At the r2SCAN molecular dynamics level, the recoil ejection of HfCl3 from the surface of a-HfO₂, initially bare, after adding HCl at 5.0 nm⁻² (outward-normal kick to the whole HfCl₃ group incl. shared ligands, 3 Hf-O and 2 Cl-Hf bonds to the surface, Hf 2.27 Å below the highest atom, 1.19 nm² cell, 0 K) (remark: not checked against measurements; may be off, as the trajectory didn't conserve energy well; a learned potential made the glass) shows an estimated asymptotic outward kinetic energy of HfCl₃(OH) for an initial recoil energy of 11.77 eV of 1.07 eV.